Task: estimate the DD-r2SCAN result for substitutional bismuth complexed with a native silicon interstitial (Bi(Si)–Si(i)) in Si-I (spin state with total moment 0 μB for defect charge +1 and 1 μB for defect charge 0, metastable form of the defect at charge 0) (remark: such values missed their lab check).
Answer: E_em for electron capture at q = +1 (vertical, if radiative) 0.17 eV, vertical photoionization energy for electron emission from charge state 0 0.32 eV, vertical emission energy for radiative hole capture at charge state 0 0.83 eV and vertical valence-band-to-defect transition energy, initial charge +1 0.97 eV

Q: What does HISS give for Rh on Ga's site in beta-Ga2O3 (C2/m) (on the Ga site with 6 O neighbours at a mean 2.00 Å, net spin 1 μB at charge +1 and 0 μB at charge 0) (remark: such values missed their lab check)?
A: The E_em for electron capture at q = +1 (vertical, if radiative) is 2.69 eV and the vertical photoionization energy for electron emission from charge state 0 is 4.36 eV.

Task: estimate the HISS result for a cobalt-on-silicon substitution (CoSi) in 3C-SiC (F-43m, #216) (spin state with total moment 1 μB for defect charge 0 and 2 μB for defect charge -1, metastable form of the defect at charge -1) (remark: such values missed their lab check).
Answer: E_em for electron capture at q = 0 (vertical, if radiative) 0.92 eV, vertical photoionization energy for electron emission from charge state -1 1.60 eV, vertical emission energy for radiative hole capture at charge state -1 1.15 eV and vertical valence-band-to-defect transition energy, initial charge 0 1.83 eV

Q: What does HISS give for Si on Hf's site next to a vacancy of O in HfZrO4 (Pc) (on the O site with 2 Hf + 1 Zr neighbours at a mean 2.11 Å, net spin 0 μB at charge 0 and 1 μB at charge -1, in a metastable form at charge -1) (remark: it has rearranged away from the named sites; the host also self-traps holes; such values missed their lab check)?
A: The vertical emission energy for radiative hole capture at charge state -1 is 4.80 eV.

Task: estimate the r2SCAN meta-GGA result for a magnesium-on-silicon substitution complexed with a silicon antisite on the nitrogen site (MgSi–SiN) in β-Si3N4 (P63/m, #176) (nitrogen site having 3 silicon neighbours, mean distance 1.73 Å, excess of spin-up over spin-down worth 1 μB at charge 0 and 0 μB at charge -1, charge 0 relaxed to a metastable form) (remark: it has rearranged away from the named sites; such energies were too low in their lab check).
Answer: E_em for electron capture at q = 0 (vertical, if radiative) 1.00 eV, vertical photoionization energy for electron emission from charge state -1 3.01 eV, vertical emission energy for radiative hole capture at charge state -1 1.97 eV and vertical valence-band-to-defect transition energy, initial charge 0 3.99 eV

Task: estimate the r2SCAN meta-GGA result for a gold-on-zirconium substitution (AuZr) in monoclinic ZrO2 (P21/c, #14) (μ_tot(q = +1) = 0 μB, μ_tot(q = 0) = 1 μB) (remark: one charge is never the lowest (negative U); such energies were too low in their lab check).
Answer: E_em for electron capture at q = +1 (vertical, if radiative) 0.69 eV

Q: What does r2SCAN meta-GGA give for a platinum-on-titanium substitution (PtTi) in rutile TiO2 (μ_tot(q = -1) = 1 μB, μ_tot(q = -2) = 0 μB) (remark: the spin is unsure; depends on the cell's size; the host also self-traps holes; such energies were too low in their lab check)?
A: The vertical emission energy for radiative hole capture at charge state -2 is 1.81 eV.

Task: estimate the HSE06 hybrid DFT result for a germanium-on-lanthanum substitution (GeLa) in hexagonal La2O3 (μ_tot(q = -2) = 1 μB, μ_tot(q = -3) = 0 μB) (remark: one charge is never the lowest (negative U); it has rearranged away from the named sites; the host also self-traps holes; such energies were too low in their lab check).
Answer: vertical emission energy for radiative hole capture at charge state -3 3.27 eV and vertical valence-band-to-defect transition energy, initial charge -2 5.12 eV